Computed values

DFT (r2SCAN) run on tetragonal W₅V₂ in #139 finished: N(E) within ~0.2 eV of E_F = 0.507 states/eV per atom
TM run on tetragonal MgNi₂Al in #123 finished: N(E) within ~0.2 eV of E_F = 0.529 states/eV per atom, ⟨v_F⟩ = 4.653 10⁵ m/s
hybrid DFT (HSE06) run on tetragonal ordered Cu₂Te₀.₅Se₂.₅ in #87 finished: N(E) within ~0.2 eV of E_F = 0.433 states/eV per atom
WC run on CsCl-type cobalt monosilicide finished: N(E) within ~0.2 eV of E_F = 0.899 states/eV per atom, ⟨v_F⟩ = 2.479 10⁵ m/s, spin polarisation of the electronic states near the Fermi level = -54.06 %, max. atomic spin moment m_s = 0.487 Bohr magnetons
DFT (r2SCAN) run on Al4N2AsSb in Pmm2, +2% biaxial strain in the (100) plane finished: N(E) within ~0.2 eV of E_F = 0.181 states/eV per atom
DFT (LDA) run on hexagonal manganese disulfide in #186 finished: N(E) within ~0.2 eV of E_F = 0.690 states/eV per atom, spin polarisation of the electronic states near the Fermi level = -17.80 %, max. atomic spin moment m_s = 2.178 Bohr magnetons, MAE per atom (> 0 for easy axis) = -0.092 meV atom⁻¹, MAE per unit volume (positive for easy-axis anisotropy) = -0.961 MJ/m³, orbital magnetic moment μ_L of the most magnetic species = -0.002 Bohr magnetons; vs lab value: MnS2 (pyrite, Pa-3): ordered moment 5 μB (for Mn)
hybrid DFT (HSE06) run on hexagonal niobium monosulfide in #194, started as wurtzite (remark: doubtful) finished: N(E) within ~0.2 eV of E_F = 0.768 states/eV per atom
rev-vdW-DF2 run on Ga4N2AsSb in Pmm2 finished: N(E) within ~0.2 eV of E_F = 0.193 states/eV per atom